Calculated properties

formula; space group; functional; density of states within about 0.4 eV of the Fermi level [states/eV per atom]; spin polarisation near the Fermi level [%]; largest spin moment on one atom [μB]
Ba2TiFeO6; Fm-3m; HSE06; 0.136; 92.46; 3.805